Calculated properties

Formula; Space group; Case; Method; Remark; Result
4H-silicon carbide; -; phosphorus replacing silicon neighboring the hydrogen interstitial, 4H polytype, charge +1, spin 1/2, on the hexagonal site of Si, about C3v symmetry, nucleus: C with 4 Si at 1.87 to 1.90 Å, 3.55 Å from the atom with the most spin, mean of 3 alike; r²SCAN on HSE06 geometries; this charge is never the stable one; spin density integrated over the atom's Voronoi cell 0.000 electrons
diamond cubic Si; Fd-3m; interstitial Fe next to interstitial H, charge +2, spin 3/2, about Cs symmetry, nucleus: Fe with 10 Si at 2.42 to 2.81 Å, part of the defect and with the most spin; r²SCAN on HSE06 geometries; -; spin density integrated over the atom's Voronoi cell 2.544 electrons
quartz (silica); P3₂21; osmium replacing silicon, charge +1, spin 1/2, about C2 symmetry, nucleus: Si with 4 O at 1.59 to 1.67 Å, 3.15 Å from the atom with the most spin, mean of 2 alike; DD-PBE0 on HSE06 geometries; -; spin density integrated over the atom's Voronoi cell 0.005 electrons
beta-Si3N4; P63/m; Mg on Si's site next to interstitial H, charge 0, spin 1/2, about Cs symmetry, nucleus: Si with 4 N at 1.71 to 1.73 Å, 1.73 Å from the atom with the most spin; HSE; -; "spin density integrated over the atom's Voronoi cell 0.006 electrons; site-projected net spin of s character (PAW sphere) -0.003 electrons; integrated p spin density inside the atomic PAW sphere -0.006 electrons; d-orbital spin population in the atom's PAW sphere 0.008 electrons"
monoclinic HfO2; P21/c; P on Hf's site, charge 0, spin 1/2, about C1 symmetry, nucleus: Hf with 7 O at 2.03 to 2.23 Å, 3.44 Å from the atom with the most spin; DD-PBE0 on HSE06 geometries; this charge is never the stable one; spin density integrated over the atom's Voronoi cell 0.008 electrons